First-principles data

We ran r2SCAN meta-GGA on KPd2P (P4/nmm) and found that its K0 is 37 GPa. When Pd2CuZn (Fm-3m) (no spin) is calculated with r2SCAN meta-GGA, the K0 is 170 GPa.